DFT results

At the r2SCAN+rVV10 on rev-vdW-DF2 geometries level, an ordered monolayer of the carboxylic acid C13H26O2 (R-COOH → RCOO* + ½ H2, R = dodecyl) on clean Ta(110) (molecular coverage 5.21 nm⁻², 2 per periodic cell) (remark: not checked against measurements) shows a bare-surface work function Φ_0 of 5.02 eV.

At the rev-vdW-DF2 level, an ordered monolayer of the thiol C12H23F3S (R-SH → RS* + ½ H2, R = 12,12,12-trifluorododecyl) on clean Cu(100) (molecular coverage 3.94 nm⁻², 1 per periodic cell) (remark: not checked against measurements) shows a bare-surface work function Φ_0 of 4.82 eV.

At the optB88-vdW on rev-vdW-DF2 geometries level, an ordered monolayer of the amine C12H27N (R-NH2 → RNH2*, R = dodecyl) on bare TiN(100) (3.74 molecules per nm², 1 per cell) (remark: not checked against measurements; noisy by about 0.05 eV) shows a bare-surface work function Φ_0 of 3.20 eV.

At the optB88-vdW on rev-vdW-DF2 geometries level, an ordered monolayer of the alcohol C12H26O (R-OH → RO* + ½ H2, R = dodecyl) on bare W(110) (4.04 molecules per nm², 2 per cell) (remark: not checked against measurements; noisy by about 0.05 eV) shows a bare-surface work function Φ_0 of 5.06 eV.

At the optB88-vdW on rev-vdW-DF2 geometries level, an ordered monolayer of the alcohol C12H26O (R-OH → RO* + ½ H2, R = dodecyl) on clean Mo(110) (molecular coverage 4.09 nm⁻², 2 per periodic cell) (remark: not checked against measurements; noisy by about 0.05 eV) shows a bare-surface work function Φ_0 of 4.85 eV.

At the r2SCAN+rVV10 on rev-vdW-DF2 geometries level, an ordered monolayer of the thiol C18H38S (R-SH → RS* + ½ H2, R = octadecyl) on bare Ir(111) (3.93 molecules per nm², 1 per cell) (remark: not checked against measurements) shows a bare-surface work function Φ_0 of 5.63 eV.

According to BEEF-vdW on rev-vdW-DF2 geometries, an ordered monolayer of the thiol C12H26S (R-SH → RS* + ½ H2, R = dodecyl) on clean Ag(111) (molecular coverage 3.97 nm⁻², 2 per periodic cell) (remark: not checked against measurements) has a bare-surface work function Φ_0 of 4.67 eV.

According to optB88-vdW on rev-vdW-DF2 geometries, an ordered monolayer of the thiol C11H24OS (R-SH → RS* + ½ H2, R = 11-hydroxyundecyl) on clean Ru(0001) (molecular coverage 4.54 nm⁻², 2 per periodic cell) (remark: not checked against measurements; noisy by about 0.05 eV) has a bare-surface work function Φ_0 of 5.32 eV.